[r2SCAN+rVV10] tetragonal (P42/nmc) ZrO2:Mg with Mg at a cation-site fraction of 9.38% and compensating V_O at an O-site fraction of 4.69%, cell and ions relaxed to zero stress, single Zr29Mg3O61 SQS cell (remark: not checked against measurements): computed band gap (counting any defect levels) = 4.5 eV
[optB88-vdW//rev-vdW-DF2] HCO adsorbed on Rh(111) precovered with 6.0 CO per nm², 1.01 nm² cell (remark: the same calculation in rev-vdW-DF2 missed its lab check on clean surfaces): E_form (ref. CH4(g), H2O(g), H2(g)) = 1.15 eV